DFT results

## rhombohedral C₂F₆O₆Se₂Zn [R-3]
r²SCAN+D3(BJ) results
energy of formation: -1.21 eV per atom

## tetragonal Ir₆RuZr [P4/mmm]
OFR2 results
energy of formation: -0.34 eV per atom

## PbAg2SiS3Se [P1]
r²SCAN+SOC results
energy of formation: -0.49 eV per atom

## Rb2SICl3Br2 [Fmm2]
r²SCAN results
energy of formation: -1.07 eV per atom

## MoTlOCl4 [C2]
HSE results
remark: doubtful: it includes the strain energy of another functional's geometry
energy of formation: -1.23 eV per atom

## tetragonal CsK₃Te₂ [P-4m2]
r²SCAN results
energy of formation: -1.20 eV per atom

## HgPbO3 [R3c]
TM results
energy of formation: -0.73 eV per atom

## monoclinic HfPd₁₀Ta [C2/m]
optB86b-vdW results
remark: doubtful: it includes the strain energy of another functional's geometry
energy of formation: -0.52 eV per atom

## cubic As₄Ge₃ [P-43m]
HSE results
remark: doubtful: it includes the strain energy of another functional's geometry
energy of formation: -0.02 eV per atom

## trigonal N₂OTi₆ [P-31m]
GGA-PBEsol results
energy of formation: -1.59 eV per atom

## monoclinic CaS₂Se₃Sr₄ [Cm]
r²SCAN results
energy of formation: -2.40 eV per atom

## MgNi2P2 [I4/mmm]
optPBE-vdW results
energy of formation: -0.52 eV per atom

## Ti2CN [P3m1]
r²SCAN+SOC results
energy of formation: -1.53 eV per atom

## monoclinic F₈MgO₂PV [Cm]
BEEF-vdW results
energy of formation: -2.74 eV per atom

## trigonal S₂Se₄Sn₂W [P3m1]
GGA-PBEsol results
remark: doubtful: it includes the strain energy of another functional's geometry
energy of formation: -0.25 eV per atom

## rhombohedral AsLi₂Rb [R-3m]
HSE results
remark: doubtful: it includes the strain energy of another functional's geometry
energy of formation: -0.66 eV per atom

## orthorhombic AgAu₄Sn₃ [Pmm2]
HSE results
energy of formation: -0.07 eV per atom

## orthorhombic CuRhTi₄ [Cmmm]
WC results
energy of formation: -0.37 eV per atom

## monoclinic CuO₃Ta [C2/m]
r²SCAN results
energy of formation: -2.27 eV per atom

## PdPtZn10 [C2/m]
PET-OMAD-S (machine-learned potential) results
energy of formation: -0.26 eV per atom

## hexagonal CaGe₂Si₂ [P6₃/mmc]
GGA-PBEsol results
energy of formation: -0.15 eV per atom

## tetragonal AuZr [P4/nmm]
MS-B86bl results
energy of formation: -0.64 eV per atom

## PbGeSn2S3Se [Pm]
PET-OMAD-S (machine-learned potential) results
energy of formation: -0.41 eV per atom

## monoclinic AgSn [P2₁/m]
HSE results
energy of formation: 0.07 eV per atom